Simulation summary

r²SCAN+rVV10 gives Hf1 O5 Sn1 Zr1 [P2₁/c, #14] a formation energy of -3.13 eV/atom.